crystal  symmetry  system  functional  remark  surface energy σ [J/m2]
NTi3 (10-10)  R-3c  film 5.9 angstroms in thickness  PBEsol  -  2.56
AgCu5Ni (100)  I4mm  film 6.6 angstroms in thickness  r2SCAN  doubtful: it includes the strain energy of another functional's geometry  1.70
Se4Ti3 (010)  C2/m  film 5.2 angstroms in thickness  HSE06  doubtful: it includes the strain energy of another functional's geometry  0.54
AgMgSr (100)  Pnma  film 7.7 angstroms in thickness  vdW-DF-cx  -  0.99